DFT results

the gas-phase dissociative ionization e⁻ + BH3(thf) → BH2(thf) + H⁺ + 2 e⁻ (thf: tetrahydrofuran) was studied in r2SCAN-D4//ωB97X-D3(BJ) (remark: not checked against measurements), where its thermodynamic energy threshold E_thr at 0 K equals 17.70 eV.